Formula; Symmetry; Functional; Result
tetragonal Ba2Rh4Sn3Sb; P-4m2, No. 115; r2SCAN; "avg. Bader charge (Ba) 1.27 e; avg. Bader charge (Rh) -0.84 e; avg. Bader charge (Sn) 0.27 e; avg. Bader charge (Sb) 0.01 e"
CaMgMnCl6; P42nm; r2SCAN+U; "avg. Bader charge (Ca) 1.61 e; avg. Bader charge (Mg) 1.75 e; avg. Bader charge (Mn) 1.48 e; avg. Bader charge (Cl) -0.81 e"
GeAs; R-3m; r2SCAN+rVV10; "avg. Bader charge (Ge) 0.33 e; avg. Bader charge (As) -0.33 e"
SrIn2I4; C2/m; r2SCAN+rVV10; "avg. Bader charge (Sr) 1.53 e; avg. Bader charge (In) 0.61 e; avg. Bader charge (I) -0.69 e"
rhombohedral Ca3GeCl8; R-3m, No. 166; r2SCAN+rVV10; "avg. Bader charge (Ca) 1.60 e; avg. Bader charge (Ge) 1.19 e; avg. Bader charge (Cl) -0.75 e"
monoclinic Y4BiTe2Se; P2/m, No. 10; r2SCAN+rVV10; "avg. Bader charge (Y) 1.66 e; avg. Bader charge (Bi) -1.81 e; avg. Bader charge (Te) -1.53 e; avg. Bader charge (Se) -1.76 e"
Ca5V3O13; P63/m; r2SCAN; "avg. Bader charge (Ca) 1.64 e; avg. Bader charge (V) 2.23 e; avg. Bader charge (O) -1.15 e"
NpSe3; P21/m; r2SCAN+rVV10; "avg. Bader charge (Np) 1.87 e; avg. Bader charge (Se) -0.62 e"